Calculated properties

We ran HSE06+BSE on tetragonal ZrBaO$_3$ (I4/mcm) (under biaxial strain of -1.5% in the (001) plane) and found that its binding energy of the lowest direct exciton is 0.449 eV and its refractive index at 589 nm with excitons is 2.236.

We ran HSE06+BSE on orthorhombic BSe (Fmm2) and found that its binding energy of the lowest direct exciton is 0.307 eV, its energy of the lowest bright exciton is 3.661 eV and its refractive index at 589 nm with excitons is 2.770.

When trigonal Cu$_2$ScLuO$_4$ (P$\bar{3}$m1) is calculated with HSE06+BSE (remark: doubtful), the binding energy of the lowest direct exciton is 0.482 eV, the energy of the lowest bright exciton is 3.370 eV and the refractive index at 589 nm with excitons is 2.447.

When orthorhombic H$_2$HgNCl (Pmma) (under uniaxial strain of +1% in the [010] direction) is calculated with G0W0+BSE, the binding energy of the lowest direct exciton is 0.572 eV and the refractive index at 589 nm with excitons is 1.926.

We ran HSE06+BSE on RbKNaTiOF5 (Imm2) and found that its binding energy of the lowest direct exciton is 4.298 eV.

When cubic LiPF$_6$ (Fm$\bar{3}$m) is calculated with HSE06+BSE, the binding energy of the lowest direct exciton is 3.717 eV, the energy of the lowest bright exciton is 7.674 eV and the refractive index at 589 nm with excitons is 1.385.

When rhombohedral CaB$_2$SiO$_6$ (R$\bar{3}$) (under biaxial strain of +2% in the (11$\bar{2}$0) plane) is calculated with HSE06+BSE, the binding energy of the lowest direct exciton is 1.413 eV, the energy of the lowest bright exciton is 6.871 eV and the refractive index at 589 nm with excitons is 1.781.

When orthorhombic WSrO$_4$ (Cmc2$_1$) is calculated with HSE06+BSE, the binding energy of the lowest direct exciton is 0.837 eV, the energy of the lowest bright exciton is 3.341 eV and the refractive index at 589 nm with excitons is 2.309. As measured, WSrO4 (scheelite, I41/a) has a refractive index of 1.9267 (single crystal, at 435.8 nm, in the basal plane, minimum deviation prism).

We ran HSE06+BSE on tetragonal HfSrO$_3$ (under biaxial strain of +2% in the (001) plane) and found that its binding energy of the lowest direct exciton is 0.556 eV and its refractive index at 589 nm with excitons is 2.125.

When Rb3WO3F3 (R3) is calculated with HSE06+BSE, the binding energy of the lowest direct exciton is 3.289 eV, the energy of the lowest bright exciton is 4.325 eV and the refractive index at 589 nm with excitons is 1.674.

When orthorhombic Ag$_2$Sr$_2$AsPO$_8$ (Amm2) (under uniaxial strain of -1% in the [010] direction) is calculated with HSE06+BSE, the binding energy of the lowest direct exciton is 0.872 eV and the refractive index at 589 nm with excitons is 1.867.

We ran HSE06+BSE on AlB2N3 (Cm) (at 7.5 GPa) and found that its binding energy of the lowest direct exciton is 0.356 eV, its energy of the lowest bright exciton is 4.205 eV and its refractive index at 589 nm with excitons is 2.308.

When orthorhombic Hf$_2$N$_2$S (Immm) is calculated with HSE06+BSE, the binding energy of the lowest direct exciton is 0.265 eV, the energy of the lowest bright exciton is 2.912 eV and the refractive index at 589 nm with excitons is 2.881.

When trigonal GaSnAgF$_6$ (P312) (under 10 GPa) is calculated with HSE06+BSE, the binding energy of the lowest direct exciton is 1.125 eV, the energy of the lowest bright exciton is 3.182 eV and the refractive index at 589 nm with excitons is 1.949.

When α-KrF$_2$ is calculated with HSE06+BSE, the binding energy of the lowest direct exciton is 4.779 eV and the energy of the lowest bright exciton is 4.483 eV.

When rhombohedral Mg$_2$BaAs$_2$O$_8$ (R$\bar{3}$) is calculated with HSE06+BSE, the binding energy of the lowest direct exciton is 0.888 eV and the refractive index at 589 nm with excitons is 1.821.